Within r²SCAN, ScAl(BO<sub>3</sub>)<sub>2</sub> (R-3) is found to have an energy of formation of -3.12 eV/atom. Ta2VO6 (P42/mnm) was studied in HSE06, where its net moment equals 0.00 μB/atom. Within HSE06, Tl4GeS4 (Cc) is found to have a calculated least direct gap of 2.66 eV. Within r²SCAN, CaNi<sub>5</sub> (P6/mmm) is found to have a density of 6.90 g/cm³, an energy above competing phases of 1 meV/atom, a cohesive energy of 4.30 eV/atom and a states at Fermi level of 0.87 per eV per atom. In the lab, CaNi5 (P6/mmm) shows a density of 6.5 g/cm³. Within r²SCAN, harmonic, NaSrYH<sub>6</sub> (P3) is found to have a lowest optical phonon at Γ (negative if imaginary) by r2SCAN of 42 cm⁻¹, a highest phonon at Γ without the LO shift by r2SCAN of 1171 cm⁻¹, a lowest phonon among the waves that double the cell (negative if imaginary) by r2SCAN of 41 cm⁻¹, a most imaginary phonon (negative, or 0 if there is none) by r2SCAN of 0 cm⁻¹, a top of the phonon spectrum by r2SCAN of 1190 cm⁻¹ and a mean phonon frequency by r2SCAN of 644 cm⁻¹. CaSc<sub>2</sub>Te<sub>4</sub> (P2/m) was studied in r²SCAN+rVV10, where its shear modulus equals 26 GPa and its Young's modulus equals 64 GPa. Mg<sub>2</sub>SiSe<sub>4</sub> (Pnma) (compare: mixture) was studied in PBEsol against the same mixture relaxed again, where its energy in PBEsol above the mixture of its competing phases equals -42 meV per atom. Within HSE06, CsBaPO<sub>4</sub> (P2<sub>1</sub>/m) is found to have a calculated band gap of 6.21 eV. Within r²SCAN, Ag2SiS3 (P21/c) is found to have a shear modulus of 14 GPa and a Young's modulus of 37 GPa. Within r²SCAN, Lu5Ni2Bi (I4/mcm) is found to have a volume of 23.2 Å³/atom. Within r²SCAN, Ti<sub>8</sub>O<sub>13</sub> (C2/m) is found to have a volume of 10.8 Å³/atom. Within r²SCAN, CuCrZrSe<sub>4</sub> (110) (P4<sub>1</sub>22) is found to have an ionization energy of 5.37 eV. Within r²SCAN+rVV10, SiClF<sub>3</sub> (111) (Cmc2<sub>1</sub>) is found to have a surface energy of 0.10 J/m2. Ba3Sr4O7 (Immm) was studied in r²SCAN, where its density equals 5.46 g/cm³, its energy above competing phases equals 36 meV/atom and its cohesive energy equals 5.22 eV/atom. Within HSE06, Mg<sub>3</sub>MoN<sub>4</sub> (I-42m) is found to have a calculated least direct gap of 3.86 eV. orthorhombic KSCN was studied in r²SCAN, where its energy of formation equals -0.53 eV/atom. In the lab, it shows a formation enthalpy of -48.02 kcal/mol (thiocyanate, single crystal). SrCaSi (Pnma) was studied in r²SCAN, where its density equals 2.85 g/cm³, its energy above competing phases equals -20 meV/atom and its cohesive energy equals 3.40 eV/atom. Within r²SCAN, TbPtCdIn<sub>4</sub> (P4/mmm) is found to have a bulk modulus of 79 GPa. Cd<sub>3</sub>BeTe<sub>4</sub> (P-43m) was studied in r²SCAN+rVV10, where its shear modulus equals 18 GPa and its Young's modulus equals 47 GPa. beta′-LiNiPO<sub>4</sub> was studied in r²SCAN+U, where its shear modulus equals 72 GPa and its Young's modulus equals 183 GPa. Within r²SCAN, Co<sub>2</sub>Al<sub>3</sub> (I4/mmm) is found to have a shear modulus of 101 GPa and a Young's modulus of 251 GPa. Within r²SCAN, Zr<sub>3</sub>Si<sub>2</sub> (P4/mbm) is found to have a density of 5.85 g/cm³, an energy above competing phases of -27 meV/atom, a cohesive energy of 6.21 eV/atom and a states at Fermi level of 0.76 per eV per atom. As measured, it has a density of 5.88 g/cm³ (U3Si2 type). Y3Si (Pnma) was studied in r²SCAN, where its energy of formation equals -0.50 eV/atom. Within r²SCAN, the (10-12) surface of ZrCuGa (P63/mmc) is found to have a work function of 3.92 eV. Within HSE06, Ag<sub>2</sub>NiCl<sub>4</sub> (Cmmm) is found to have a calculated band gap of 3.02 eV. Within r²SCAN+rVV10, K<sub>4</sub>SeI<sub>2</sub> (Cmce) is found to have a volume of 45.7 Å³/atom. Within r²SCAN, harmonic, GdNi3Al9 (R32) is found to have a lowest optical phonon at Γ (negative if imaginary) by r2SCAN of 110 cm⁻¹, a highest phonon at Γ without the LO shift by r2SCAN of 429 cm⁻¹, a lowest phonon among the waves that double the cell (negative if imaginary) by r2SCAN of 63 cm⁻¹, a most imaginary phonon (negative, or 0 if there is none) by r2SCAN of 0 cm⁻¹, a top of the phonon spectrum by r2SCAN of 430 cm⁻¹ and a mean phonon frequency by r2SCAN of 247 cm⁻¹. Within r²SCAN+U, Ba<sub>3</sub>V<sub>4</sub>O<sub>13</sub> (C2/c) is found to have a net moment of 0.00 μB/atom. Within r²SCAN+U, GaMoO4 (I41md) is found to have an energy of formation of -2.03 eV/atom. CaTeF<sub>6</sub> (Fm-3m) was studied in r²SCAN, where its energy of formation equals -2.88 eV/atom. Within r²SCAN, Dy<sub>6</sub>InS<sub>4</sub> (C2/m) (remark: 4f moments left out) is found to have a net moment of 0.00 μB/atom. MgO (Pm-3m) was studied in diffusion Monte Carlo on cohesion (with LDA's fixed nodes), where its cohesive energy by diffusion Monte Carlo equals 4.33 eV per atom. In experiments on MgO (Fm-3m), the cohesive energy is 1000 kJ/mol, or 5.182 eV per atom.